intermetallic ScTaPt2Sn2 (#31)
functional: DFT-r2SCAN
shear modulus: 68.2 GPa
Young's modulus: 177 GPa
Poisson ratio: 0.30
density: 11.4 g/cm³
hydrostatic bulk modulus: 147 GPa
universal anisotropy index: 0.13

C14 Mg2Er
functional: DFT-r2SCAN
nearest neighbours (Mg–Mg): 2.92 Å
nearest neighbours (Er–Mg): 3.50 Å

intermetallic MoCu5 (#123)
functional: DFT-r2SCAN
unscreened plasma energy of free electrons: 6.60 eV
least unscreened plasma energy over polarisations: 5.19 eV
lowest plasmon: 12.34 eV
plasmonic quality −ε1/ε2 at 633 nm: 0.78
sunlight absorbed by an opaque piece: 29 %
daylight through a 10 nm film: 26 %

intermetallic TiFeGa5 (#123)
functional: DFT-r2SCAN
electrons per atom (filled shells, Ti 3d): 3.0
band centre from the Fermi level (filled shells, Ti 3d): -2.19 eV
electrons per atom (filled shells, Fe 3d): 7.0
band centre from the Fermi level (filled shells, Fe 3d): -2.37 eV
electrons per atom (filled shells, Ga 4s): 1.1
band centre from the Fermi level (filled shells, Ga 4s): -7.14 eV

Cs2RbIrCl6 (Fm-3m)
functional: r2SCAN+rVV10
field gradient Vzz (Cs): 0.00 ×10²¹ V/m²
field gradient Vzz (Rb): 0.00 ×10²¹ V/m²
field gradient Vzz (Ir): 0.00 ×10²¹ V/m²
field gradient Vzz (Cl): 18.3 ×10²¹ V/m²
field gradient's asymmetry (Cl): 0.00
quadrupole coupling size (Cl): 36.2 MHz

intermetallic Co2Ir (#8)
functional: DFT-r2SCAN
shear modulus: 120 GPa
Young's modulus: 312 GPa
Poisson ratio: 0.30
density: 14.1 g/cm³
hydrostatic bulk modulus: 261 GPa
universal anisotropy index: 0.18

C13H19NO6 (#4)
functional: r2SCAN+rVV10
formation energy: -0.36 eV/atom

sodium indium tungsten fluoride NaInWF6 (#163)
functional: r2SCAN+U
site moments (W): 0.96 μB
site moments (F): 0.03 μB